DFT results

Calculations on a Hg-on-Ga antisite (HgGa) in AgHg₂GaS₄ (I4̄2m, No. 121) with HSE yield a transition level above valence band (+1/-1) of 0.39 eV and a transition level below conduction band (+1/-1) of 0.80 eV.